| Formula | Symmetry | Case | Method | Result |
|---|---|---|---|---|
| triclinic chromous hydrazine sulfate (Cr(N₂H₅)₂(SO₄)₂) | P1̄, no. 2 | - | r2SCAN+rVV10 | square root of the a-axis mean-square displacement of O at 298 K 0.127 angstrom; rms displacement u_rms of O along [010] at T = 298 K 0.126 angstrom; rms displacement of O along c at 298 K 0.137 angstrom |
| rhombohedral manganese hafnium oxide (MnHfO₃) | R3̄, no. 148 | - | r2SCAN+U | rms vibrational amplitude of manganese along a single axis at T = 298 K 0.081 angstrom; rms vibrational amplitude of hafnium along a single axis at T = 298 K 0.064 angstrom; rms vibrational amplitude of oxygen along a single axis at T = 298 K 0.079 angstrom |
| orthorhombic YOS | Cmce, no. 64 | - | DFT-r2SCAN | centroid of the Y-projected phonon DOS 180 cm⁻¹; centroid of the O-projected phonon DOS 412 cm⁻¹; centroid of the S-projected phonon DOS 242 cm⁻¹ |
| cubic sodium hexafluoroantimonate(V) (NaSbF₆) | Fm3̄m, no. 225 | n-type conduction | r2SCAN with spin–orbit coupling | maximum PF/τ at 300 K 3.8 ×10¹⁰ W/(m K² s); maximum PF/τ at 600 K 10 ×10¹⁰ W/(m K² s); maximum PF/τ at 900 K 17 ×10¹⁰ W/(m K² s) |
| MnZr2TaO8 | C2/m | at 300 K | r2SCAN+U | upper cut-off frequency enclosing 50% of the integrated spectral thermal conductivity κ(ω) for 100 nm grains 99 cm⁻¹; upper cut-off frequency enclosing 90% of the integrated spectral thermal conductivity κ(ω) for 100 nm grains 285 cm⁻¹ |
| gamma-indium(II) selenide | R3m, no. 160 | positive charge carriers (holes) | HSE06 with spin–orbit coupling | maximum PF/τ at 300 K 5.4 ×10¹⁰ W/(m K² s); maximum PF/τ at 600 K 13 ×10¹⁰ W/(m K² s); maximum PF/τ at 900 K 22 ×10¹⁰ W/(m K² s) |
| Sr8Fe2Ru2O13 | C2/m | at 600 K | r2SCAN+U | upper cut-off frequency enclosing 50% of the integrated spectral thermal conductivity κ(ω) for 100 nm grains 66 cm⁻¹; upper cut-off frequency enclosing 90% of the integrated spectral thermal conductivity κ(ω) for 100 nm grains 246 cm⁻¹ |
| hexagonal calcium copper zinc phosphide (Ca₄Cu₃Zn₂P₅) | P6₃/mmc, no. 194 | positive charge carriers (holes) | HSE06 with spin–orbit coupling | Seebeck coefficient α for a doping density of 1e+18/cm³ at 900 K 211 uV/K; Seebeck coefficient α for a doping density of 1e+19/cm³ at 900 K 300 uV/K; Seebeck coefficient α for a doping density of 1e+20/cm³ at 900 K 147 uV/K |